Computed values

## moissanite-6H (silicon carbide), molybdenum-for-silicon substitution (site 1 of 3), 4.17% Mo-doped
r2SCAN meta-GGA results
lattice constant a: 3.093 Å
lattice constant c: 15.20 Å
mean distance from the doped site to its 4 nearest neighbours: 2.026 Å
change in volume per atom: 1.556 %

## ordered Cd$_{0.875}$Zn$_{0.125}$O (space group P4/mmm), antimony-for-cadmium substitution (site 3 of 4), 1 in every 14 substituted
optPBE-vdW results
density of states within about 0.4 eV of the Fermi level: 0.058 states/eV per atom

## CrMoPt6 (space group P-6m2)
DFT (PBEsol) results
calculated band gap: 0.00 eV

## L21 TaCo$_2$Al
PBEsol+DMFT results
largest lasting moment of a d shell in the paramagnet: 0.478 μB
largest instantaneous moment of a d shell: 1.449 μB

## AgIn5 (space group P4/mmm), (110) surface, 4.6 Å film
HSE06 hybrid DFT results
remark: doubtful: it includes the strain energy of another functional's geometry
surface energy: 0.51 J/m2

## 6H-BaRuO3 (space group P63/mmc), Mn substituting for Ru (site 2 of 2), 1 in 6
r2SCAN+rVV10 results
remark: doubtful: the cells may be in different spin or electronic states, so their differences needn't come from the stated change
substitution energy: -3.71 eV

## Ga6PAs2Sb3 (space group P1), Si substituting for Sb (site 3 of 3), 1 in 6
optB88-vdW results
calculated gap between filled and empty levels: 0.000 eV

## MoTaNbAlC3 (space group Pm)
BEEF-vdW results
remark: doubtful: it includes the strain energy of another functional's geometry
energy of formation: -0.22 eV/atom